Simulation summary

r²SCAN+rVV10 predicts that CF2 adsorbed on α-quartz SiO2(10-10) with 7.6 vicinal silanols per nm² (associative (non-dissociative) adsorption at 0.76 nm⁻²) (remark: at best metastable, as a reacted form is lower in r2SCAN+rVV10) has a distortion energy of the surface on adsorption of 0.18 eV, a molecular deformation energy on adsorption of 0.01 eV, an interaction energy of adsorbate and substrate frozen in their adsorbed geometries of -0.67 eV, a ΔE_c,nl on adsorption (nonlocal dispersion term) of -0.13 eV, a change in zero-point energy upon adsorption of 0.06 eV and a top harmonic vibrational wavenumber of the adsorbate of 1269 cm⁻¹.
r²SCAN+rVV10 gives the reaction N-H* + Mn(EtCp)2 → N-Mn(EtCp)* + EtCpH (first ligand exchange) on β-Si3N4(0001) with 6.0 NH2 and 6.0 NH per nm² (1.50 nm² cell) a Bader charge of the reacting N atom at the transition state of -1.72 e, a Bader charge of the reacting H atom at the transition state of 0.29 e and a Bader charge of the reacting Mn atom at the transition state of 1.29 e.